First-principles data

Task: estimate the revTPSS result for Nb3WCN2 (space group Imm2).
Answer: density of states within about 0.2 eV of the Fermi energy 0.362 states/eV per atom